Calculated properties

CuZnAs in P63mc | GGA-PBEsol | formation energy: -0.02 eV per atom
BaSrCaAs2 in Cmc21 | rev-vdW-DF2 (remark: doubtful: it includes the strain energy of another functional's geometry) | formation energy: -1.19 eV per atom
ScZnAlO4 in R3m | GGA-PBEsol | formation energy: -2.83 eV per atom
ScPdGe in P-62m | MACE-MPA-0 (machine-learned potential) | formation energy: -0.95 eV per atom
ZnTl2Se4 in P-42m | PET-OMAD-S (machine-learned potential) | formation energy: -0.29 eV per atom
CdPtF6 in R-3 | r2SCAN+rVV10 | formation energy: -1.94 eV per atom
BeCd4SSe4 in Imm2 | HSE (remark: doubtful: it includes the strain energy of another functional's geometry) | formation energy: -0.73 eV per atom
Ta4GeP3 in C2 | r2SCAN+SOC | formation energy: -0.76 eV per atom
BaRh2Sn in R-3m | SG4 | formation energy: -0.41 eV per atom
NiGaSn in F-43m | RPA@r2SCAN | formation energy: -0.28 eV per atom
LaNiCuZn in R3m | r²SCAN | formation energy: -0.29 eV per atom
ordered Hf0.5Zr0.5NbSi in I4mm | vdW-DF-cx (remark: doubtful: it includes the strain energy of another functional's geometry) | formation energy: -0.76 eV per atom